| formula | functional | minimum adatom–Cu distance in the ground-state adsorption geometry [Å] | Δz from the clean surface's topmost atom, at the most stable binding site [Å] | Bader charge q in the most favorable site [e] | absolute Hirshfeld spin moment of the adatom at its most stable site [μB] |
|---|---|---|---|---|---|
| isolated Mo adatom on Cu(100) | r²SCAN+rVV10 | 2.60 | 1.88 | 0.36 | 4.02 |